Simulation summary

We ran DFT (LDA) on Co1 Ru3 Sc2 in R-3m and found that its N(E) within ~0.4 eV of E_F is 1.153 states/eV per atom, its degree of spin polarisation around E_F is -7.37 % and its maximum local spin moment is 0.311 μB.